{"compound": "F at the Σ3 (111)[1-10] symmetric tilt grain boundary in fcc Cu", "system": "one solute atom per 0.66 nm²", "method": "r²SCAN", "remark": "this method missed its lab check", "solute segregation energy to the lowest-energy site from a substitutional site in bulk Cu (negative if bound) [eV]": 0.00}